First-principles data

formula; space group; theory; result
Sr₃La₂N₄; C2/m; r2SCAN; "interband ε2 (3 eV) 4.9; interband ε2 (5 eV) 5.1"
Ba₂CuIn₄Ga₃; P4̄m2; r2SCAN; "reflectance (450 nm) 60 %; reflectance (550 nm) 58 %; reflectance (633 nm) 61 %; reflectance (650 nm) 61 %"
ZrTaAs; Pnma; r2SCAN; formation energy -0.89 eV/atom
Ce₂Si₂IBr; P3m1; r2SCAN+rVV10; sizes of spin moments (with spin-orbit coupling, Ce) 0.92 μB